Simulation summary

Nb₂AsP(010) surface in Imm2, #44, d_slab = 15.3 Å; WC; work function φ 4.4 eV